DFT results

When TiI4 adsorbed on a full inhibitor layer of butanethiol (bound by BuSH → C4H9S* + ½ H2; 5.6 per nm²), less one molecule per cell, on bare TiN(100) (1.78 nm² cell, gas at 10 Pa) is calculated with transition-state theory on rev-vdW-DF2//r²SCAN+rVV10 (remark: not checked against measurements; the reference layer relaxed to a lower form; with estimated vibrations), the log10 of the equilibrium fractional coverage by the intact molecule at 400 °C, ignoring reactions is -10.7.
We ran transition-state theory on rev-vdW-DF2//r²SCAN+rVV10 on the reaction [C4H9O3P]H* + MoCl5 → [C4H9O3P]MoCl4* + HCl at a full inhibitor layer of butylphosphonic acid (bound by BuPO3H2 → PC4H10O3* + H*; 2.8 per nm²) on wurtzite CoO(0001) with 5.7 bridging OH per nm² (a model of native cobalt oxide) (lateral cell area 1.40 nm², under 10 Pa of gas) (remark: not checked against measurements; an unconfirmed saddle; its electronic state is in doubt; this method nearly closes the oxide's gap; with estimated vibrations) and found that its Arrhenius activation energy at 400 °C, relative to the adsorbed state is 0.64 eV, its log10 of the rate constant from the adsorbed state in s⁻¹ at 400 °C is 8.4 and its lg of the reactive collision probability at the surface at 400 °C is 0.0.
We ran transition-state theory on ωB97M-V//r²SCAN+rVV10 on the reaction [C4H9S]* + Y(MeCp)3 → MeCp* + [C4H9S]Y(MeCp)2 (Y(MeCp)3 = tris(methylcyclopentadienyl)yttrium) at a full inhibitor layer of butanethiol (bound by BuSH + OH* → C4H9S* + H2O; 3.3 per nm²) on a-HfO₂ (6.7 OH/nm²) (lateral cell area 1.19 nm², under 10 Pa of gas) (remark: not checked against measurements; from a constrained structure, not a true saddle; in the adsorbed product the ligand only bridges to the surface; one patch of a glass that a learned potential made; with estimated vibrations) and found that its log10 of the backward rate constant (s⁻¹) at 250 °C is 5.8.
When the reaction [C7H7N]H* + Hf(NMe2)4 → [C7H7N]Hf(NMe2)3* + HNMe2 (Hf(NMe2)4 = tetrakis(dimethylamido)hafnium) at a full inhibitor layer of p-toluidine (bound by toluidine → C7H8N* + ½ H2; 1.9 per nm²) on bare ruthenium(0001) (simulation cell cross-section 1.57 nm²) is calculated with r²SCAN+rVV10 (remark: not checked against measurements), the apparent barrier (transition state vs. separated reactants) is 0.07 eV, the ΔE‡ (from the adsorbed state) is 0.94 eV, the E(adsorbed products) − E(separated reactants) is -0.57 eV and the overall reaction energy, separated reactants to separated products is -0.50 eV.
We ran transition-state theory on HSE06-D3(BJ)//r²SCAN+rVV10 on tricarbonyl(trimethylenemethane)ruthenium adsorbed on a full inhibitor layer of (dimethylamino)trimethylsilane (bound by SiMe3(NMe2) + H* → SiC3H9* + C2H7N; 3.4 per nm²), less one molecule per cell, on Si(100)-(2×1) surface with one OH and one H per dimer and all OH groups aligned on one side of the row (lateral cell area 1.18 nm², under 10 Pa of gas) (remark: not checked against measurements; with estimated vibrations) and found that its log10 of the equilibrium fractional coverage by the intact molecule at 250 °C, ignoring reactions is -6.9.
We ran transition-state theory on r²SCAN+rVV10 on the reaction O-H* + Ru(EtCp)2 → O-Ru(EtCp)* + EtCpH (Ru(EtCp)2 = bis(ethylcyclopentadienyl)ruthenium) at a full inhibitor layer of 3-hexyne (bound by hexyne + H* → C6H11*; 2.7 per nm²) on model native oxide of Mo: a-MoO₃, 4.1 OH nm⁻² (lateral cell area 1.46 nm², under 10 Pa of gas) (remark: not checked against measurements; a higher saddle may lie on the way; a lower path may exist; from a constrained structure, not a true saddle; one patch of a glass that a learned potential made; with estimated vibrations) and found that its log10(A / s⁻¹) for the reaction from the adsorbed state at 250 °C is 13.2 and its log10 of the rate constant from the adsorbed state in s⁻¹ at 250 °C is -9.5.
When the reaction O-[C8H11O2Si]* + MoO2Cl2 → O-MoOCl2(O[C8H11O2Si])* at a full inhibitor layer of trimethoxy(phenyl)silane (bound by SiPh(OMe)3 + H* → SiC8H11O2* + CH4O; 1.8 per nm²) on a-Al₂O₃ (7.2 OH/nm²) (simulation cell cross-section 1.11 nm²) is calculated with r²SCAN+rVV10 (remark: an unconfirmed saddle; one patch of a glass that a learned potential made; the slab has a lower form), the smaller reactive Si-O separation at the transition state is 1.63 angstrom, the reacting Si-O distance at the transition state (longer of two) is 2.99 angstrom and the interatomic distance between the reacting molybdenum and oxygen atoms at the transition state is 2.55 angstrom.
We ran transition-state theory on optB88-vdW//r²SCAN+rVV10 on the reaction Hf(NMe2)4 → C8H23HfN4* + H* (by C-H scission; Hf(NMe2)4 = tetrakis(dimethylamido)hafnium) at a full inhibitor layer of (dimethylamino)trimethylsilane (bound by SiMe3(NMe2) → SiC4H12N* + CH3*; 1.1 per nm²) on W-terminated WC(0001), bare (lateral cell area 0.88 nm², under 10 Pa of gas) (remark: not checked against measurements; assumes that the H is carried off; from a constrained structure, not a true saddle; other bonds change too; with estimated vibrations) and found that its lg(r_net / s⁻¹) per site, competing pathways excluded, T = 150 °C is -0.1, its lg(r_net / s⁻¹) per site, competing pathways excluded, T = 250 °C is -1.4 and its lg(r_net / s⁻¹) per site, competing pathways excluded, T = 350 °C is -2.3.
When the reaction Ru(EtCp)2 → C14H17Ru* + H* (by C-H scission; Ru(EtCp)2 = bis(ethylcyclopentadienyl)ruthenium) at a full inhibitor layer of p-toluidine (bound by toluidine → C7H8N* + ½ H2; 4.0 per nm²), less one molecule per cell, on bare copper(111) (simulation cell cross-section 1.48 nm²) is calculated with rev-vdW-DF2//r²SCAN+rVV10 (remark: not checked against measurements; an unconfirmed saddle; the inhibitors move aside, over an unknown barrier), the apparent barrier (transition state vs. separated reactants) is 0.53 eV, the ΔE‡ (from the adsorbed state) is 1.25 eV and the change in transition-state energy due to the inhibitor (inhibited − uninhibited, most favorable site on each) is 0.19 eV.
We ran rev-vdW-DF2//r²SCAN+rVV10 on the reaction [C6H5N]H* + HfCl4 → [C6H5N]HfCl3* + HCl at a full inhibitor layer of aniline (bound by aniline → C6H6N* + H*; 3.6 per nm²) on bare CoSi2(111), ending in a Si-Co-Si trilayer (1.10 nm² cell) (remark: not checked against measurements; other bonds change too) and found that its overall reaction energy, separated reactants to separated products is 0.68 eV.
We ran rev-vdW-DF2//r²SCAN+rVV10 on the reaction Al(iBu)3 → Al(iBu)2* + iBu* (Al(iBu)3 = triisobutylaluminium) at a full inhibitor layer of aniline (bound by aniline → C6H6N* + ½ H2; 2.6 per nm²), less one molecule per cell, on bare molybdenum(110) (simulation cell cross-section 1.54 nm²) (remark: not checked against measurements) and found that its apparent barrier (transition state vs. separated reactants) is -1.14 eV, its ΔE‡ (from the adsorbed state) is 0.46 eV, its change in transition-state energy due to the inhibitor (inhibited − uninhibited, most favorable site on each) is 1.40 eV and its E(adsorbed products) − E(separated reactants) is -1.57 eV.
When the reaction Hf(MeCp)2Me2 → C14H19Hf* + H* (by C-H scission; Hf(MeCp)2Me2 = dimethylbis(methylcyclopentadienyl)hafnium) at a full inhibitor layer of bis(dimethylamino)dimethylsilane (bound by SiMe2(NMe2)2 → SiC4H12N* + C2H6N*; 1.3 per nm²) on bare tungsten(110) (simulation cell cross-section 1.48 nm²) is calculated with r²SCAN+rVV10 (remark: not checked against measurements; the inhibitors move aside, over an unknown barrier), the apparent barrier (transition state vs. separated reactants) is 0.90 eV, the ΔE‡ (from the adsorbed state) is 1.59 eV, the change in transition-state energy due to the inhibitor (inhibited − uninhibited, most favorable site on each) is 3.49 eV and the E(adsorbed products) − E(separated reactants) is -0.03 eV.
We ran r²SCAN+rVV10 on an inhibitor layer of butanethiol (bound by BuSH → C4H9S* + ½ H2) on bare iridium(111) (simulation cell cross-section 1.59 nm²) (remark: this method missed its lab check on layers' densities and losses) and found that its ΔE_rxn per added molecule, 0 → 0.6 nm⁻² is -2.40 eV.
We ran ωB97M-V//r²SCAN+rVV10 on the reaction O-H* + Mn(EtCp)2 → O-Mn(EtCp)* + EtCpH (Mn(EtCp)2 = bis(ethylcyclopentadienyl)manganese) on amorphous SiO₂ with a methylated surface, used as a model of SiOCH, having 2.8 Si-CH₃ and 1.4 OH per square nanometer (simulation cell cross-section 1.45 nm²) (remark: not checked against measurements; one patch of a glass that a learned potential made; the slab may have a lower form) and found that its product desorption energy is 1.01 eV.
When the reaction Ru(cymene)(chd·H)* + H2 → Ru(chd·H)(H2)* + cymene (with the co-reactant's H-H bond parted) on AlN(0001), with NH2 on three in four of the top Al atoms and NH3 on the rest, carrying the product of N-H* + Ru(cymene)(chd) → N-Ru(cymene)(chd·H)* (lateral cell area 1.00 nm², under 10 Pa of gas) is calculated with transition-state theory on rev-vdW-DF2//r²SCAN+rVV10 (remark: not checked against measurements; a lower path may exist; crowded by its periodic images; the ligand could probably leave far faster unaided; the polar slab has an unscreened field; the precursor's own reaction is doubtful; the reference surface relaxed to a lower form), the lg(r_net / s⁻¹) per site, competing pathways excluded, T = 150 °C is 3.0, the lg(r_net / s⁻¹) per site, competing pathways excluded, T = 250 °C is 3.4, the lg(r_net / s⁻¹) per site, competing pathways excluded, T = 350 °C is 3.6 and the lg(r_net / s⁻¹) per site, competing pathways excluded, T = 450 °C is 3.9.
We ran transition-state theory on rev-vdW-DF2//r²SCAN+rVV10 on tricarbonyl(trimethylenemethane)ruthenium adsorbed on Ge(100)-2×1:H, with a single H on every dimer atom (lateral cell area 1.28 nm², under 10 Pa of gas) (remark: not checked against measurements) and found that its log10 of the equilibrium fractional coverage by the intact molecule at 250 °C, ignoring reactions is -10.4.
When the reaction Ru(dmbd)(CO)3 → Ru(dmbd)(CO)2* + CO (Ru(dmbd)(CO)3 = tricarbonyl(2,3-dimethylbutadiene)ruthenium) on hydroxylated hexagonal La2O3(0001), with 10.0 OH per nm² (1.20 nm² cell) is calculated with HSE06-D3(BJ)//r²SCAN+rVV10 (remark: r2SCAN+rVV10 missed its lab check on barriers; a lower path may exist; the slab has a lower form; the surface has many forms, and lower ones may exist), the ΔE‡ (from the adsorbed state) is 1.56 eV and the apparent barrier (transition state vs. separated reactants) is 0.54 eV.
We ran transition-state theory on r²SCAN+rVV10 on the reaction Ru(EtCp)2 → C14H17Ru* + H* (by C-H scission; Ru(EtCp)2 = bis(ethylcyclopentadienyl)ruthenium) on clean TiC(100) (lateral cell area 1.21 nm², under 10 Pa of gas) (remark: this method missed its lab check on sticking probabilities; crowded by its periodic images; with estimated vibrations) and found that its log10(A / s⁻¹) for the reaction from the adsorbed state at 250 °C is 12.7 and its log10 of the rate constant from the adsorbed state in s⁻¹ at 250 °C is 4.2.
We ran transition-state theory on rev-vdW-DF2//r²SCAN+rVV10 on the reaction N-H* + MoO2Cl2 → N-MoO2Cl* + HCl on θ-TaN(0001) with every next-layer N site taken by NH (lateral cell area 0.89 nm², under 10 Pa of gas) (remark: this method missed its lab check on sticking probabilities; its electronic state is in doubt; with estimated vibrations) and found that its lg of the reactive collision probability at the surface at 250 °C is -7.8.
When the reaction N-H* + MoCl5 → N-MoCl4* + HCl on amorphous Si₂N₂O (1.7 NH₂/nm², 3.4 OH/nm², 3.4 NH/nm²) (lateral cell area 1.18 nm², under 10 Pa of gas) is calculated with transition-state theory on HSE06-D3(BJ)//r²SCAN+rVV10 (remark: r2SCAN+rVV10 missed its lab check on sticking probabilities; includes a surface proton's move; its edge-sharing tetrahedra may be unusually reactive; one patch of a glass that a learned potential made; the adsorbed by-product has given its proton to another atom; the slab has a lower form; with estimated vibrations), the lg(r_net / s⁻¹) per site, competing pathways excluded, T = 150 °C is 1.9, the lg(r_net / s⁻¹) per site, competing pathways excluded, T = 250 °C is 3.7, the lg(r_net / s⁻¹) per site, competing pathways excluded, T = 350 °C is 3.6 and the lg(r_net / s⁻¹) per site, competing pathways excluded, T = 450 °C is 2.9.
When the initial uptake of (1-ethyl-1,4-cyclohexadiene)(ethylbenzene)ruthenium with no inhibitor on bare Ru(0001) versus amorphous Si2N2O with 1.7 NH2, 3.4 OH and 3.4 NH per nm² (under 10 Pa of precursor) is calculated with transition-state theory on rev-vdW-DF2//r²SCAN+rVV10 (no better than guessing on published processes) (remark: this method missed its lab check on sticking probabilities; first steps on ideal surfaces, not a film's selectivity; one patch of a glass that a learned potential made; the limits are for a further step that takes 1 s or no time; the slab has a lower form; this approach missed its lab check on selectivity; uptake on Ru(0001) may be too high; uptake on Si2N2O may be too low), the lower limit of the common logarithm of the Ru(0001)-to-Si₂N₂O uptake-rate ratio at 150 °C is 15.2, the lower limit of the common logarithm of the Ru(0001)-to-Si₂N₂O uptake-rate ratio at 250 °C is 13.6, the lower limit of the common logarithm of the Ru(0001)-to-Si₂N₂O uptake-rate ratio at 350 °C is 12.4, the maximum log10 ratio of uptake rates, Ru(0001) over Si₂N₂O, at 150 °C (upper bound) is 18.8, the maximum log10 ratio of uptake rates, Ru(0001) over Si₂N₂O, at 250 °C (upper bound) is 19.1 and the maximum log10 ratio of uptake rates, Ru(0001) over Si₂N₂O, at 350 °C (upper bound) is 19.2.
We ran transition-state theory on r²SCAN+rVV10 on H2 adsorbed on Cu2O(100) with 5.6 bridging OH per nm² (a model of copper's native oxide), carrying the product of Ru(cymene)(chd) → C16H21Ru* + H* (by C-H scission, and then H2O leaves to the gas, taking the surface's OH with it) (lateral cell area 1.43 nm², under 10 Pa of gas) (remark: not checked against measurements; the precursor's own reaction is doubtful) and found that its log10 of the equilibrium fractional coverage by the intact molecule at 250 °C, ignoring reactions is -8.3.
When tricarbonyl(trimethylenemethane)ruthenium adsorbed on clean NiAl(110) (simulation cell cross-section 0.92 nm²) is calculated with transition-state theory on rev-vdW-DF2//r²SCAN+rVV10 (remark: not checked against measurements; the adsorbed molecule has a nearly broken bond), the Arrhenius activation energy Ea,des for desorption of the intact molecule, T = 250 °C is 1.22 eV, the log10 of the first-order rate constant for molecular desorption in s⁻¹ at 150 °C is 4.9, the log10 of the first-order rate constant for molecular desorption in s⁻¹ at 250 °C is 7.7, the log10 of the first-order rate constant for molecular desorption in s⁻¹ at 350 °C is 9.6 and the log10 of the first-order rate constant for molecular desorption in s⁻¹ at 450 °C is 10.9.